DFT results

Crystal & Space group & Method & Weighted hole mobility [cm²/(V s)] & Hole mobility in the basal plane, where the crystal is tetragonal, trigonal or hexagonal [cm²/(V s)] \\
\hline
bromellite (beryllium oxide) & - & PBEsol, with HSE06's band energies & 270 & 56 \\
ScAlCO & P63mc & PBEsol, with HSE06's band energies & 130 & 77 \\